DFT results

DD-RSH-CAM predicts that C on In's site in zinc-blende InSb [F-43m] (remark: a lower state may be missing; this method missed its lab check) has a highest stable charge of 1 e and a lowest stable charge of 0.00 e.
harmonic transition-state theory on RPBE//rev-vdW-DF2 gives CH₂NH₂* → CHNH₂* + H* on Ru(101̄5) a log10 of the forward rate constant in s⁻¹ (200 °C) of 6.8, a log10 of the forward rate constant in s⁻¹ (300 °C) of 7.9, a log10 of the forward rate constant in s⁻¹ (400 °C) of 8.7 and a log10 of the backward rate constant in s⁻¹ (300 °C, per site at unit coverages) of 7.5.
transition-state theory on optB88-vdW//r2SCAN+rVV10 gives tricarbonyl(trimethylenemethane)ruthenium adsorbed on a full inhibitor layer of butyltrihydroxysilane (bound by Si(nBu)(OH)3 + NH2* → SiC4H11O3* + NH3; 3.4 per nm²), less one molecule per cell, on amorphous Si3N4 with 4.3 NH2 and 4.3 NH per nm² (1.16 nm² cell, gas at 10 Pa) (remark: not checked against measurements; one patch of a glass that a learned potential made; the reference layer relaxed to a lower form; the slab has a lower form; with estimated vibrations) a log10 of the equilibrium fractional coverage by the intact molecule, ignoring reactions (250 °C) of -5.3.
r2SCAN+rVV10 on rescaled rev-vdW-DF2 geometries predicts that the P_Ni defect at a site 1.7 Å under the (100) surface of ferromagnetically ordered Ni (remark: the same calculation in rev-vdW-DF2 missed its lab check on pure metals) has a substitution energy (P taken from gaseous PH3 minus 3/2 H2, Ni returned to ferromagnetic solid Ni) of -1.02 eV and a segregation energy (from the like site 5.2 Å deep, negative if this site is favored) of 0.10 eV.
r2SCAN+rVV10 predicts that a ferroelectric o-phase (Pca21) Hf₀.₅Zr₀.₅O₂ (111) layer between two grounded Ru (0001) contacts (6 cation planes thick, ordered alloy, hcp Ru strained to fit the film, abrupt single-domain model, polarization counted from cubic fluorite, with 1 O added for each outermost cation at its top interface, polarized toward the top interface, at the interface that the polarization points away from) (remark: not checked against measurements) has an areal density of contacts from the film's O to the electrode's Ru of 11.0 per nm², a shortest length of contacts from the film's O to the electrode's Ru of 1.98 Å, a mean length of contacts from the film's O to the electrode's Ru of 2.18 Å, an areal density of contacts from the film's Zr to the electrode's Ru of 17.7 per nm², a shortest length of contacts from the film's Zr to the electrode's Ru of 2.99 Å and a mean length of contacts from the film's Zr to the electrode's Ru of 3.46 Å.
r2SCAN+rVV10 predicts that vacant O site near the junction of SiO₂ with the (001) surface of Si (0.0 Å into the Si from interface 1, total charge 0, reaction: Si-Si + HF → Si-F + H-Si) (remark: one path at one site in one model; an end point may not be fully relaxed; more than one step, with one saddle converged; not checked against measurements) has an energy of the transition state relative to the neutral site alone and HF in the gas of 1.16 eV.
r2SCAN+rVV10 predicts that atomic H adsorbed on bare anatase TiO2(101) (coverage 0.86 per nm²) (remark: not checked against measurements; a self-trapped state could be lower; the gap nearly closes, so it's sensitive to the cell and method) has an adsorption energy (negative if bound) of -2.34 eV and an adsorption energy (against half a free H2 molecule) of 0.00 eV.
PBEsol predicts that cation-deficient wurtzite Al₀.₇₅Sc₀.₂₅N with 2.08% of cation sites vacant to compensate O on 6.25% of anion sites ((0001) film at -3% biaxial strain, one quasi-random Al35Sc12N45O3 cell, single domain) (remark: the same calculation in r2SCAN+rVV10 missed its lab check) has a piezoelectric constant d33,f of a clamped film (along its normal) of 4.61 pm/V.
r2SCAN+rVV10 gives antipolar orthorhombic (Pbca) Hf₀.₅Zr₀.₅O₂ co-doped with 12.5 cat.% Lu and 12.5 cat.% Ta (stress-free, one quasi-random Hf12Zr12Lu4Ta4O64 cell) an effective coordination number of Lu of 6.8, a mean bond length of Lu of 2.225 Å, an effective coordination number of Hf of 6.8, a mean bond length of Hf of 2.136 Å, an effective coordination number of Zr of 6.8 and a mean bond length of Zr of 2.146 Å.
a collision-limit estimate on ωB97M(2)//PBE0-D3(BJ) predicts that the gas-phase reaction InH2(NMe2) → InH2 + NMe2 (remark: not checked against measurements) has a log10 of an upper bound on the high-pressure rate constant in s⁻¹ (200 °C) of -11.6, a log10 of an upper bound on the high-pressure rate constant in s⁻¹ (300 °C) of -6.3 and a log10 of an upper bound on the high-pressure rate constant in s⁻¹ (400 °C) of -2.7.
ωB97X-D3(BJ) gives the reactant complex of the gas-phase ligand exchange Ir(EtCp)(chd) + AlH3 → IrH(chd) + AlH2(EtCp) (singlet; chd: 1,3-cyclohexadiene) an entropy at 298 K and 1 bar relative to the separated reactants of -159.6 J/(mol K), a Ir-Al distance (additional bond between the two reactants) of 2.81 Å, a Ir-Al Mayer bond order (additional bond between the two reactants) of 0.32 and a total Hirshfeld charge on the first reactant's atoms of 0.36 e.
r2SCAN gives a Ga atom (bonded to 5 O; 3.76 Å from the defect) at interstitial H (charge -1; as H on metal; nearest metals Ga at 1.6 Å, In at 1.8 Å, Ga at 3.3 Å, In at 3.3 Å and In at 3.5 Å) in amorphous In-Ga oxide (In:Ga = 1:1) (remark: not checked against measurements; a learned potential made the glass; usually not the lowest form at this charge; includes a lasting rearrangement of the glass; without the cell's charged background, about 0.2 eV higher per unit of positive charge; with the core hole its sign may differ) an initial-state Ga 1s binding-energy shift (relative to its element's mean in the defect-free film) of -0.53 eV and an initial-state Ga 1s binding-energy shift (relative to the same atom without the defect) of -0.13 eV.
HSE06 predicts that a substitutional O impurity at the C site next to a Si monovacancy in 4H-SiC (4H polytype, charge 0, spin 1, on the hexagonal site of C and the quasi-cubic site of Si, about Cs symmetry, nucleus: Si with 4 C at 1.82 to 1.90 Å, 1.82 Å from the atom with the most spin, mean of 2 alike, the lower in isotropic coupling's size of 2 such) has a net spin on the atom (in its Voronoi cell) of 0.008 electrons, a net s spin on the atom (in its PAW sphere) of -0.003 electrons, a net p spin on the atom (in its PAW sphere) of -0.006 electrons and a net d spin on the atom (in its PAW sphere) of 0.009 electrons.
HSE06 predicts that a substitutional W impurity at the Cd site in wurtzite CdS (remark: spin-orbit coupling matters here, and is left out; less sure for a partly filled d or f shell; a charge may not be stable) has a transition level above valence band (+3/+2) of 0.20 eV and a transition level below conduction band (+3/+2) of 2.03 eV.
optB88-vdW//rev-vdW-DF2 predicts that the reaction ScCp2Cl(g) + 2 [AlCl3]2(g) + 7 H2(g) → Al3Sc(s) + AlCl(g) + 2 CpH(g) + 12 HCl(g) (remark: this method missed its lab check, putting depositions too far uphill) has an electronic reaction energy of 18.46 eV, a reaction free energy with each gas at 1 bar (200 °C) of 14.72 eV, a reaction free energy with each gas at 1 bar (300 °C) of 13.94 eV and a reaction free energy with each gas at 1 bar (400 °C) of 13.18 eV.
r2SCAN-D4//ωB97X-D3(BJ) gives gaseous Cr(acac)3⁻ (quintet, anion of: tris(acetylacetonato)chromium) (remark: the triplet is spin-contaminated, so the true gap may differ much; a ground state's spin is unsure) an electronic energy of the triplet relative to the quintet of -0.63 eV.
ωB97X-D3(BJ) predicts that the gas-phase oxygen transfer Pt(CH3)2(cod) + N2O → PtO(CH3)2(cod) + N2 (cod: 1,5-cyclooctadiene) has a Hirshfeld charge on the Pt in the first reactant of 0.36 e, a N-O distance (reacting bond in the second reactant) of 1.18 Å, a N-O Mayer bond order (reacting bond in the second reactant) of 1.74 and a Hirshfeld charge on the N at the reaction site in the second reactant of 0.22 e.
r2SCAN gives H_O (one H on an O site) in amorphous InGaZnO₄ (47 sampled sites that can trap electrons, Fermi level at the conduction band minimum) (remark: a learned potential made the glass; not checked against measurements) a share of sites whose stable charge is +1 of 100 %.
ωB97M-V/SMD//B3LYP-D4 with no outer waters predicts that C₅H₆N⁺ in water (singlet; ligand, in any protonation state: pyridine) has a HOMO energy of -10.592 eV, a LUMO energy (may be a diffuse state) of -0.075 eV, a continuum solvation energy of -250.0 kJ/mol and a dipole moment (about the center of mass) of 2.82 D.
transition-state theory with Eckart tunneling on ωB97M-V//ωB97X-D3(BJ) gives the gas-phase abstraction Al(CH3CH(CH3)O)(CH3)2 + OH → Al(CH3CH(CH3)O)(CH2)(CH3) + H2O (remark: in ωB97M-V at 300 °C it's limited by collisions, so only an upper bound; overstated, as the saddle lies below the reactants; the pair may be trapped as a complex) a log10 of the reaction probability per collision (100 °C, high-pressure limit) of 0.0, a log10 of the reaction probability per collision (200 °C, high-pressure limit) of 0.0, a log10 of the reaction probability per collision (300 °C, high-pressure limit) of 0.0 and a log10 of the reaction probability per collision (400 °C, high-pressure limit) of 0.0.
one-shot HSE06 on r2SCAN+rVV10 orbitals and geometries predicts that a free-standing (100) film of 5 cation layers cut from body-centred tetragonal (P42/mnm) ZnO (indexed on a 5.5 × 5.5 × 3.3 Å cell, bare) (remark: not checked against measurements) has a surface energy (mean of both faces) of 0.67 J/m2, an energy relative to the bulk wurtzite (P63mc) phase of 199.8 meV per cation and an energy of the crystal that it was cut from relative to the bulk wurtzite (P63mc) phase of 50.7 meV per cation.
transition-state theory on HSE06-D3(BJ)//r2SCAN+rVV10 gives the reaction [C4H9S]* + Ru(EtCp)2 → EtCp* + [C4H9S]Ru(EtCp) (Ru(EtCp)2 = bis(ethylcyclopentadienyl)ruthenium) at a full inhibitor layer of butanethiol (bound by BuSH + OH* → C4H9S* + H2O; 5.7 per nm²), less one molecule per cell, on wurtzite-type CoO(0001) surface with a bridging OH coverage of 5.7 nm⁻² (model of the native oxide of Co) (1.40 nm² cell, gas at 10 Pa) (remark: not checked against measurements; from a constrained structure, not a true saddle; the final products' energy is unknown; with estimated vibrations) a log10 of the net rate per site in s⁻¹, ignoring competing reactions (150 °C) of -77.9, a log10 of the net rate per site in s⁻¹, ignoring competing reactions (250 °C) of -63.2 and a log10 of the net rate per site in s⁻¹, ignoring competing reactions (350 °C) of -53.2.
HSE06 ΔSCF predicts that an N atom (bonded to 3 Si at 1.76 to 1.79 Å; 1.8 Å from the defect's centre; 0.9 Å into the 4H-SiC from the interface) at a Si dangling bond (backed by two C and one N) (charge 0; spin moment 1 μB; 0.7 Å into the 4H-SiC from the interface) in a stack of nitrided SiO₂/4H-SiC(112̄0) (remark: atoms' shifts narrowly missed their lab check; one small model of the interface; the mean of any spin-split line) has a core-level N 1s binding-energy shift (relative to the same atom without the defect) of -0.03 eV.
transition-state theory on optB88-vdW//r2SCAN+rVV10 gives the reaction Cl* + PH3 → PH2* + HCl on Si(100)-(2×1), with one Cl on each dimer atom (1.18 nm² cell, gas at 10 Pa) (remark: r2SCAN+rVV10 missed its lab check on sticking probabilities) a Arrhenius activation energy of the reaction from the adsorbed state (250 °C) of 0.93 eV, a log10 of the rate constant of the reaction from the adsorbed state in s⁻¹ (250 °C) of 1.1, a log10 of the reverse rate constant in s⁻¹ (250 °C) of 12.1 and a log10 of the reaction probability per collision (250 °C) of -11.4.
rev-vdW-DF2//r2SCAN+rVV10 gives the etch step (*Ge)2GeF2 + HF(g) → (*Ge)GeF3 + *GeH (HF breaking the Ge-Ge back bond; once the site has reacted with 1 F2) on dimerized Ge(100)-(2×1) with one terminal Ge-F bond per dimer atom (1.28 nm² cell) (remark: r2SCAN+rVV10 missed its lab check on barriers) an activation barrier (from the adsorbed state) of 1.47 eV, a transition-state energy (relative to the separated reactants) of 1.01 eV and a reverse barrier of 0.89 eV.
r2SCAN-D4//ωB97X-D3(BJ) predicts that gaseous ZnH(iPr) (name: hydrido(isopropyl)zinc) (remark: not checked against measurements) has a vertical ionization energy of 8.70 eV and an adiabatic ionization energy of 8.10 eV.
B2GP-PLYP-D3(BJ)//ωB97X-D3(BJ) predicts that the CHF₂⁻ + CF₃CH₂OCF₂ fragmentation channel in DEA to gaseous CF₃CH₂OCF₂CHF₂ (parent molecule: 1,1,2,2-tetrafluoroethyl 2,2,2-trifluoroethyl ether) (remark: not checked against measurements) has a thermochemical threshold energy at 0 K of 3.29 eV.
B2GP-PLYP-D3(BJ)//ωB97X-D3(BJ) predicts that the gas-phase dissociative electron attachment e⁻ + Si(nPr)Cl2 → SiCl2⁻ + nPr (remark: not checked against measurements) has a thermochemical threshold energy at 0 K of 0.77 eV.
PBEsol predicts that randomly distributed Al vacancies in AlRu [Pm3̄m] (11.8 per 100 lattice sites, or 24% of the Al sites) has a root-mean-square displacement of the atoms from their lattice sites of 0.27 Å and a largest principal strain against the perfect crystal at equal volume (in any cell, uncertain by up to 2 points) of 0.8 %.
r2SCAN predicts that polar orthorhombic (Pca21) HfO2 with Cd on 3.12% of the cation sites and compensating vacancies on 1.56% of the O sites (stress-free, one quasi-random Hf31CdO63 cell, single domain, axis 1 the long one and 3 along the polarization as counted from fluorite) (remark: not checked against measurements) has an elastic constant C11 of 374 GPa, an elastic constant C22 of 397 GPa, an elastic constant C33 of 398 GPa, an elastic constant C23 of 131 GPa, an elastic constant C13 of 113 GPa and an elastic constant C12 of 144 GPa.
rev-vdW-DF2 gives the reaction Rh(EtCp)(chd)(g) + 26 HCOOH(g) → Rh(s) + 39 CO(g) + 43/2 H2(g) + 13 H2O(g) (chd: 1,3-cyclohexadiene) (remark: this method missed its lab check, putting depositions too far uphill) an electronic reaction energy of 42.44 eV, a reaction free energy with each gas at 1 bar (200 °C) of 4.28 eV, a reaction free energy with each gas at 1 bar (300 °C) of -2.30 eV and a reaction free energy with each gas at 1 bar (400 °C) of -8.90 eV.
r2SCAN+rVV10 gives a free-standing (100) film of 6 cation layers cut from polar orthorhombic (Pca21) HfO2 (polar axis c, 1×2 cell, bare, doped with 2 N for O and 1 O vacancy per 51 Å² cell, dopants in the outermost cation layer) (remark: this method missed its lab check; the doped film is only metastable; the doped film is only metastable with the dopants in the middle) a segregation energy from the film's middle (negative if favorable) of -0.497 eV per N.